DFT results

At the DFT-PBEsol level, TiNbRu₂ (space group Fm3̄m) (remark: doubtful) shows a density of states N(E) averaged over approximately E_F ± 0.2 eV of 0.838 states/eV per atom.
According to revTPSS, RuRh (space group R3̄m) (-1.5% biaxial strain parallel to (112̄0)) (remark: doubtful: the average over energy may be far from the value at the Fermi level itself, and can even change the other way) has a density of states N(E) averaged over approximately E_F ± 0.2 eV of 0.987 states/eV per atom.
At the DFT-PBE level, VMoS5 (space group I4mm) (at 8 GPa) shows a density of states N(E) averaged over approximately E_F ± 0.2 eV of 0.626 states/eV per atom.
According to DFT-r2SCAN, WC-type NbN (space group P-6m2) (-1.5% biaxial strain in the (0001) plane) has a density of states N(E) averaged over approximately E_F ± 0.2 eV of 0.079 states/eV per atom, an energy difference ΔE with respect to the unstrained lattice of 12.39 meV per atom and a ⟨σ_∥⟩ (tension positive) of -12.18 GPa.
At the PBE+D3(BJ) level, VS₂ (space group P3̄m1) shows a density of states N(E) averaged over approximately E_F ± 0.2 eV of 0.685 states/eV per atom, a mean Fermi speed of 3.406 10⁵ m/s, a Hill shear modulus of 44.59 GPa, a Young's modulus E in the Hill approximation of 105.3 GPa, a C11 of 196.3 GPa and a C12 of 30.95 GPa.
At the DFT-PBE level, CdIn₂HfO₆ (space group P6̄m2) shows a density of states N(E) averaged over approximately E_F ± 0.2 eV of 0.111 states/eV per atom.
According to PBE+D3(BJ), TaSbI (space group P3m1) has a density of states N(E) averaged over approximately E_F ± 0.2 eV of 0.717 states/eV per atom and a mean Fermi speed of 4.185 10⁵ m/s.
At the PBE+D3(BJ) level, TiReS₃Se (space group P3m1) shows a density of states N(E) averaged over approximately E_F ± 0.2 eV of 0.656 states/eV per atom, a spin polarization around the Fermi energy of 46.49 % and a largest local magnetic moment (spin contribution) of 0.375 μ_B.